- diamond cubic Si [Fd-3m], S on Si's site next to interstitial F, charge +1: r²SCAN (remark: such values missed their lab check; one k-point can split like atoms by about 0.3 eV; the frozen core may make Si's shifts 10 to 20% too large) initial-state E_B(defective) − E_B(pristine) for Si 2p, averaged over 2 atoms 4.5 Å from the defect center 0.24 eV, Si 2p binding energy shift relative to defect-free bulk in the initial-state approximation (single atom 4.6 Å from the defect centre) 0.24 eV
- α-quartz SiO2 [P3221], As on Si's site next to a vacancy of Si, charge -3: r²SCAN (remark: such values missed their lab check; an unsure alignment; the frozen core may make Si's shifts 10 to 20% too large) Si 2p binding energy shift relative to defect-free bulk in the initial-state approximation (single atom 1.7 Å from the defect centre) -2.15 eV, Si 2p binding energy shift relative to defect-free bulk in the initial-state approximation (single atom 1.8 Å from the defect centre) -2.75 eV, Si 2p binding energy shift relative to defect-free bulk in the initial-state approximation (single atom 3.5 Å from the defect centre) -3.74 eV, Si 2p binding energy shift relative to defect-free bulk in the initial-state approximation (single atom 4.1 Å from the defect centre) -2.14 eV, Si 2p binding energy shift relative to defect-free bulk in the initial-state approximation (single atom 5.9 Å from the defect centre) -3.56 eV
- 4H-silicon carbide [P63mc, No. 186], As–O complex (As(Si)–O(i)), 4H polytype, +1 charge state, Si site with 4 C neighbors at 1.88–1.89 Å and C site with 4 Si neighbors at 1.88–1.90 Å: r²SCAN (remark: such values missed their lab check) initial-state Si 2p BE shift vs. pristine bulk (one atom at 3.5 Å from the defect center, lower-valued of 2 distinct environments there) 0.36 eV, Si 2p BE shift vs. defect-free bulk in the initial-state approximation (single atom 3.5 Å from the defect centre, higher-valued of 2 environments at this distance) 0.48 eV, C 1s binding energy shift relative to defect-free bulk in the initial-state approximation (single atom 3.6 Å from the defect centre) 0.33 eV, C 1s binding energy shift relative to defect-free bulk in the initial-state approximation (single atom 3.7 Å from the defect centre) 0.39 eV, Si 2p binding energy shift relative to defect-free bulk in the initial-state approximation (single atom 4.1 Å from the defect centre) 0.33 eV